First-principles data

hexagonal Ta5N6 (space group P6_3/mcm), Hf_i; r2SCAN (remark: not checked against measurements; the ideal crystal is unstable in this method; it pushes an atom of Ta off its site); dissolution energy of Hf, referenced to bulk Hf -0.28 eV
NbB2 (space group P6/mmm), La on Nb's site; r2SCAN (remark: not checked against measurements; the ideal crystal is unstable in this method); heat of solution of lanthanum (references: bulk La and bulk Nb) 3.97 eV
cubic ruthenium aluminide (space group Pm-3m), Br_i, lowest-energy site, Br coordinated by 2 Al and 4 Ru, host Al pushed off lattice sites, Br from HBr with H2 released; r²SCAN+rVV10 on rescaled r²SCAN geometries (remark: not checked against measurements; the small cell strains the interstitial, raising its energy); solution energy without ZPE correction 7.37 eV; heat of solution with the ZPE correction calculated in r2SCAN 7.39 eV
hexagonal Ti2AlN (space group P6_3/mmc), V_Ti–Cl complex, 3-fold Ti-coordinated Cl, one Al transferred from the Al to the Ti sublattice, relative to the defect-free host, Cl supplied by HCl with H2 as by-product, Ti at its elemental chemical potential; r²SCAN+rVV10 on rescaled r²SCAN geometries (remark: not checked against measurements); solution energy without ZPE correction 3.88 eV; heat of solution with the ZPE correction calculated in r2SCAN 3.88 eV
tetragonal molybdenum disilicide (space group I4/mmm), Sb_Si; PBEsol on r²SCAN geometries (remark: not checked against measurements; may not be converged with the cell's size); heat of solution of antimony (references: bulk Sb and bulk Si) 2.23 eV
interstitial Ca in amorphous Ta3N5, q = +2, EF = Eg/2 above the VBM, average of the lowest-energy sites of all cells; r²SCAN+rVV10 on r²SCAN geometries (remark: not checked against measurements; a learned potential made the glass); E_sol (ref. bulk Ca) -5.31 eV; incorporation energy relative to an isolated Ca atom -7.55 eV
TiC (space group Fm-3m), N trapped at a vacancy of Ti, N next to 5 Ti, host C displaced off the lattice sites, including the vacancy's formation, N taken from NH3 with release of H2, removed Ti referred to the pure element; PBEsol on rescaled r²SCAN geometries (remark: not checked against measurements); solution energy without ZPE correction 4.86 eV; heat of solution with the ZPE correction calculated in r2SCAN 4.45 eV
interstitial Na in amorphous Cu50Zr50, initially placed in the largest voids and relaxed, averaged over sites; RPBE on r²SCAN geometries (remark: not checked against measurements; a learned potential made the glass); E_sol (ref. bulk Na) 1.88 eV; solution energy at the transition state of the lowest-barrier hop (bulk Na reference) 2.88 eV
trigonal divanadium nitride (space group P-31m), Ca_V; PBEsol on r²SCAN geometries (remark: not checked against measurements); heat of solution of calcium (references: bulk Ca and bulk V) 3.12 eV
tetragonal dititanium nitride (space group P4_2/mnm), V_Ti–I complex, I in a Ti vacancy surrounded by 8 Ti and 2 N, N host atoms displaced from ideal sites, vacancy creation included, I supplied by HI decomposition to H2, removed Ti to pure Ti; RPBE on rescaled r²SCAN geometries (remark: not checked against measurements); solution energy without ZPE correction 5.27 eV; heat of solution with the ZPE correction calculated in r2SCAN 5.29 eV
interstitial Sn in amorphous La2O3, q = +4, EF = Eg/2 above the VBM, average of the lowest-energy sites of all cells; HSE06 on r²SCAN geometries (remark: not checked against measurements; a learned potential made the glass; the glass settled further in some cells; this method may prefer other sites); incorporation energy relative to an isolated Sn atom -3.26 eV
an extra Fe atom in hydrogenated amorphous silicon nitride (SiN:H) with 20% H, charge +1, Fermi level at mid-gap, mean over cells' lowest sites; r2SCAN (remark: not checked against measurements; the glass is a bond-switching model; the glass settled further in some cells); E_sol (ref. bulk Fe) 2.31 eV; incorporation energy relative to an isolated Fe atom -2.32 eV
cubic purple plague (space group Fm-3m), Zr_Al, element-rich limits at μi = μi(pure element) or where a vacancy formation energy reaches zero, other compounds neglected; RPBE on r²SCAN geometries (remark: not checked against measurements); Zr impurity formation energy in the Au-rich limit, referenced to bulk Zr -0.02 eV; Zr impurity formation energy in the Al-rich limit, referenced to bulk Zr 0.61 eV
Zr2Al2O7 (amorphous), one N2 molecule, lowest-energy interstitial site of one cell, centre 1.81 Å from the nearest pristine host atom, shortest contact with the host N···O 2.40 Å; PBE0-D3(BJ) on r²SCAN+rVV10 geometries (remark: not checked against measurements; a learned potential made the glass; bonds of the glass change; for the intact gas, which may also react with the glass); solution energy (relative to the free gas, negative if bound) 1.03 eV
extra Co atom in borophosphosilicate glass with 3 B and 2 P per 14 Si, in the 0 charge state, mean over the most stable site of each cell; DD-PBE0 on r²SCAN geometries (remark: not checked against measurements; the glass is a bond-switching model); incorporation energy relative to an isolated Co atom -1.97 eV
cubic niobium monocarbide (space group Fm-3m), Sb_i; RPBE on r²SCAN geometries (remark: not checked against measurements; the ideal crystal is unstable in this method; it pushes an atom of C off its site); dissolution energy of Sb, referenced to bulk Sb 11.03 eV
interstitial Li in amorphous HfAl2O5, q = +1, EF = Eg/2 above the VBM, average of the lowest-energy sites of all cells; r2SCAN (remark: not checked against measurements; a learned potential made the glass; the glass settled further in some cells); E_sol (ref. bulk Li) -2.40 eV; incorporation energy relative to an isolated Li atom -3.98 eV
an extra V atom in amorphous Ni55W45, relaxed from the largest voids, mean over sites; RPBE on r²SCAN geometries (remark: not checked against measurements; a learned potential made the glass); E_sol (ref. bulk V) -0.16 eV; solution energy at the transition state of the lowest-barrier hop (bulk V reference) 2.11 eV
hexagonal Ta2AlC (space group P6_3/mmc), Ca_Ta; optB86b-vdW on r²SCAN geometries (remark: not checked against measurements); heat of solution of calcium (references: bulk Ca and bulk Ta) 1.76 eV
As2Se3 (amorphous), one NH3 molecule, lowest-energy interstitial site of one cell, centre 2.76 Å from the nearest pristine host atom, shortest contact with the host N···As 2.42 Å; r²SCAN on r²SCAN+rVV10 geometries (remark: not checked against measurements; a learned potential made the glass); solution energy (relative to the free gas, negative if bound) -0.56 eV
tetragonal iridium oxide (space group P4_2/mnm), Re_Ir, element-rich limits at μi = μi(pure element) or where a vacancy formation energy reaches zero, other compounds neglected; r2SCAN (remark: not checked against measurements); Re impurity formation energy in the Ir-rich limit, referenced to bulk Re -1.98 eV; Re impurity formation energy in the O-rich limit, referenced to bulk Re -4.83 eV
hexagonal palladium silicide (space group P-62m), W_Pd, most stable of the symmetry-inequivalent sites, chemical-potential limits from the pure elements or the onset of spontaneous vacancies, other compounds neglected; r2SCAN (remark: not checked against measurements); W impurity formation energy in the Pd-rich limit, referenced to bulk W 2.41 eV; W impurity formation energy in the Si-rich limit, referenced to bulk W 1.37 eV
NiAl (space group Pm-3m), Bi on Al's site, rich limits set by the pure elements or spontaneous vacancies, ignoring other compounds; r2SCAN (remark: not checked against measurements); Bi impurity formation energy in the Ni-rich limit, referenced to bulk Bi 2.43 eV; Bi impurity formation energy in the Al-rich limit, referenced to bulk Bi 3.49 eV
tetragonal titanium trialuminide (space group I4/mmm), V_Ti–I complex, I coordinated by 3 Ti and 9 Al, one Al displaced from its site onto the Ti sublattice, vacancy formation energy included, I from HI with H2 as by-product, removed Ti referenced to elemental Ti; PBEsol on rescaled r²SCAN geometries (remark: not checked against measurements); solution energy without ZPE correction 3.95 eV; heat of solution with the ZPE correction calculated in r2SCAN 3.96 eV